With PBE, we obtain for the (100) surface plane of BaSrHf2O6 (barium strontium hafnium oxide) (I-42m) (5.8 Å film) an ionization energy of 4.9 eV.
Calculations on CuInW2O8 (C2/c) with r2SCAN yield a mean electron mass of 1.55 m_e.
With PBE, we obtain for ramsdellite MnO2 (Pnma) (remark: not the ground state) a net moment of 1.0 μB/atom.
Calculations on the C_N defect (site 3 of 4) in alpha-germanium(IV) nitride (1 in 16) with LDA (remark: doubtful: it includes the strain energy of another functional's geometry) yield a substitution energy of 3.0 eV.
With HSE06@PBE, we obtain for a neutral O vacancy (next to 6 Mg) in LiMg6GaO8 (P4/mmm) (32-atom cell) (remark: doubtful) a theoretical widest gap near the Fermi level of 1.707 eV.
With WC, we obtain for InGaSbBi (R3m) a density of states within about 0.2 eV of the Fermi level of 0.100 states/eV per atom.
With r2SCAN+D4, we obtain for a (010)-oriented AlGaAsP surface (Cm) (5.9 Å film) an electron affinity of 4.9 eV.
With PBEsol, we obtain for a (100)-oriented FeB-type hafnium monosilicide surface (3.4 Å film) a density of states within about 0.2 eV of the Fermi level of 0.930 states/eV per atom.